Simulation summary

C7H5IO2 (P21); rVV10; enthalpy of formation: -0.27 eV atom⁻¹
BaZrPd2Sb2 (P-3m1); MS-PBEl; V/N: 24.8 Å³ per atom